Simulation summary

r2SCAN gives an O atom (bonded to 2 In and 1 Zn; 3.15 Å from the defect) at an O vacancy holding one H (charge -1; as H on metal; the missing O was bonded to 2 In and 1 Zn; nearest metals In at 1.9 Å, In at 2.0 Å, In at 2.6 Å, Ga at 3.2 Å and Ga at 3.3 Å) in a-InGaZnO4 cooled at a rate of 270 × 10¹² K/s (remark: not checked against measurements; a learned potential made the glass; metals trap two of the electrons, and in HSE06 such forms are almost never as stable as charge +1; includes a lasting rearrangement of the glass; without the cell's charged background, about 0.2 eV higher per unit of positive charge; with the core hole its sign may differ) an initial-state O 1s binding-energy shift (relative to its element's mean in the defect-free film) of -0.34 eV and an initial-state O 1s binding-energy shift (relative to the same atom without the defect) of 0.15 eV.
r2SCAN gives an O atom (bonded to 2 In, 1 Ga and 1 Zn; to 2 In and 1 Ga without the defect; 3.91 Å from the defect) at an O vacancy (charge +2; the missing O was bonded to 3 In and 1 Zn; nearest metals In at 2.2 Å, In at 2.6 Å, Zn at 2.7 Å, In at 2.7 Å and In at 3.3 Å) in amorphous In-Ga-Zn oxide (In:Ga:Zn = 2:1:1) (remark: not checked against measurements; a learned potential made the glass; includes a lasting rearrangement of the glass; without the cell's charged background, about 0.2 eV higher per unit of positive charge; with the core hole its sign may differ) an initial-state O 1s binding-energy shift (relative to its element's mean in the defect-free film) of 0.23 eV and an initial-state O 1s binding-energy shift (relative to the same atom without the defect) of 0.21 eV.
r2SCAN predicts that an O atom (bonded to 1 In, 1 Ga and 1 Zn; 3.66 Å from the defect) at interstitial H (charge -1; as a hydroxyl; nearest metals Zn at 2.5 Å, Ga at 2.9 Å, In at 2.9 Å, Ga at 2.9 Å and In at 3.0 Å) in amorphous multicomponent oxide with In, Ga and Zn cations in a mole ratio of 3:1:2 (remark: not checked against measurements; a learned potential made the glass; it may ionize in a larger cell; metals trap two of the electrons, and in HSE06 such forms are almost never as stable as charge +1; without the cell's charged background, about 0.2 eV higher per unit of positive charge; with the core hole its sign may differ) has an initial-state O 1s binding-energy shift (relative to its element's mean in the defect-free film) of 0.16 eV and an initial-state O 1s binding-energy shift (relative to the same atom without the defect) of 0.24 eV.
r2SCAN gives an O atom (bonded to 4 In; 3.81 Å from the defect) at interstitial H (charge -1; as H on metal; nearest metals In at 1.8 Å, In at 2.0 Å, In at 2.2 Å, In at 3.0 Å and In at 3.4 Å) in In2O3 (amorphous) (remark: not checked against measurements; a learned potential made the glass; usually not the lowest form at this charge; includes a lasting rearrangement of the glass; without the cell's charged background, about 0.2 eV higher per unit of positive charge; with the core hole its sign may differ) an initial-state O 1s binding-energy shift (relative to its element's mean in the defect-free film) of 0.29 eV and an initial-state O 1s binding-energy shift (relative to the same atom without the defect) of -0.23 eV.
r2SCAN predicts that an O atom (bonded to 2 In and 1 Ga; 2.96 Å from the defect) at an O vacancy holding one H (charge -1; as H on metal; the missing O was bonded to 2 In and 1 Ga; nearest metals Ga at 2.0 Å, In at 2.7 Å, In at 3.0 Å, In at 3.1 Å and In at 3.4 Å) in amorphous multicomponent oxide with In, Ga and Zn cations in a mole ratio of 10:1:1 (remark: not checked against measurements; a learned potential made the glass; it may ionize in a larger cell; metals trap two of the electrons, and in HSE06 such forms are almost never as stable as charge +1; includes a lasting rearrangement of the glass; without the cell's charged background, about 0.2 eV higher per unit of positive charge; with the core hole its sign may differ) has an initial-state O 1s binding-energy shift (relative to its element's mean in the defect-free film) of 0.01 eV and an initial-state O 1s binding-energy shift (relative to the same atom without the defect) of 0.12 eV.
r2SCAN gives an O atom (bonded to 2 In and 1 Ga; 2.91 Å from the defect) at interstitial H (charge -1; as a hydroxyl; nearest metals In at 2.4 Å, In at 2.5 Å, Ga at 2.9 Å, Ga at 2.9 Å and In at 3.1 Å) in amorphous In-Ga-Zn oxide (In:Ga:Zn = 4:2:3) (remark: not checked against measurements; a learned potential made the glass; it may ionize in a larger cell; metals trap two of the electrons, and in HSE06 such forms are almost never as stable as charge +1; includes a lasting rearrangement of the glass; without the cell's charged background, about 0.2 eV higher per unit of positive charge; with the core hole its sign may differ) an initial-state O 1s binding-energy shift (relative to its element's mean in the defect-free film) of -0.02 eV and an initial-state O 1s binding-energy shift (relative to the same atom without the defect) of 0.42 eV.
r2SCAN predicts that an O vacancy holding one H (charge -1; with two electrons trapped on metals) in amorphous ternary oxide containing indium and gallium in a mole ratio of 1 to 2 (remark: not checked against measurements; a learned potential made the glass; without the cell's charged background, about 0.2 eV higher per unit of positive charge; with the core hole its sign may differ; some sites may ionize in a larger cell; most sites are probably less stable than at charge +1) has an initial-state O 1s binding-energy shift (averaged over the O within 4 Å of the defect, relative to the same atoms without it, mean over 5 sites) of -0.03 eV, an initial-state O 1s binding-energy shift (averaged over the O within 4 Å of the defect, relative to the same atoms without it, lowest of 5 sites) of -0.22 eV and an initial-state O 1s binding-energy shift (averaged over the O within 4 Å of the defect, relative to the same atoms without it, highest of 5 sites) of 0.18 eV.
r2SCAN predicts that an O atom (bonded to 1 In and 2 Ga; 3.77 Å from the defect) at interstitial H (charge -1; as H on metal; nearest metals Ga at 1.6 Å, Zn at 1.8 Å, Ga at 3.0 Å, Ga at 3.3 Å and Zn at 3.4 Å) in amorphous In-Ga-Zn oxide (In:Ga:Zn = 1:3:2) (remark: not checked against measurements; a learned potential made the glass; usually not the lowest form at this charge; without the cell's charged background, about 0.2 eV higher per unit of positive charge; with the core hole its sign may differ) has an initial-state O 1s binding-energy shift (relative to its element's mean in the defect-free film) of -0.02 eV and an initial-state O 1s binding-energy shift (relative to the same atom without the defect) of -0.10 eV.
r2SCAN gives an O atom (bonded to 1 Ga and 3 Zn; 2.97 Å from the defect) at an O vacancy holding two H (charge +2; as one H on metal and a hydroxyl; the missing O was bonded to 4 Zn; nearest metals Zn at 2.0 Å, Zn at 2.3 Å, Zn at 2.3 Å, Zn at 2.3 Å and Zn at 3.5 Å) in amorphous multicomponent oxide with In, Ga and Zn cations in a mole ratio of 1:1:4 (remark: not checked against measurements; a learned potential made the glass; without the cell's charged background, about 0.2 eV higher per unit of positive charge; with the core hole its sign may differ) an initial-state O 1s binding-energy shift (relative to its element's mean in the defect-free film) of 0.26 eV and an initial-state O 1s binding-energy shift (relative to the same atom without the defect) of 0.27 eV.
r2SCAN gives an O atom (bonded to 3 Ga; 2.39 Å from the defect) at an O vacancy holding one H (charge -1; as H on metal; the missing O was bonded to 3 Ga; nearest metals Ga at 1.1 Å, Ga at 1.6 Å, Ga at 2.5 Å, Ga at 3.1 Å and Ga at 3.4 Å) in amorphous Ga2O3 (remark: not checked against measurements; a learned potential made the glass; metals trap two of the electrons, and in HSE06 such forms are almost never as stable as charge +1; without the cell's charged background, about 0.2 eV higher per unit of positive charge; with the core hole its sign may differ) an initial-state O 1s binding-energy shift (relative to its element's mean in the defect-free film) of 0.07 eV and an initial-state O 1s binding-energy shift (relative to the same atom without the defect) of 0.20 eV.
r2SCAN predicts that an O atom (bonded to 2 In and 1 Ga; 3.17 Å from the defect) at interstitial H (charge -1; as H on metal; nearest metals In at 1.9 Å, In at 2.0 Å, In at 2.8 Å, In at 3.1 Å and In at 3.4 Å) in amorphous multicomponent oxide with In, Ga and Zn cations in a mole ratio of 2:2:1 (remark: not checked against measurements; a learned potential made the glass; usually not the lowest form at this charge; without the cell's charged background, about 0.2 eV higher per unit of positive charge; with the core hole its sign may differ) has an initial-state O 1s binding-energy shift (relative to its element's mean in the defect-free film) of -0.49 eV and an initial-state O 1s binding-energy shift (relative to the same atom without the defect) of 0.01 eV.